Simulation summary

free-standing (01-11) film of 6 cation layers cut from hexagonal (P-3m1) La2O3, indexed on a 3.9 × 3.9 × 6.1 Å cell, 2×1 cell, with 1 H2O taken up on each face per 55 Å² cell / r2SCAN+rVV10 (remark: not checked against measurements) / energy relative to the bulk hexagonal (P-3m1) phase and free H2O at 0 K: 122.3 meV per cation